We ran PBEsol on the solute Ru on the (111) surface of cubic Cu (space group Fm$\bar{3}$m, No. 225) (unreconstructed, with the A step (close-packed, with a square microfacet), on the vicinal (557) surface with terraces 12.4 Å wide, one Ru per 7.6 Å of step, with Ru as an adatom on the terrace, in an fcc hollow) (remark: converged only to about 0.04 eV) and found that its change in work function (Φ − Φ$_{clean}$) is -0.33 eV.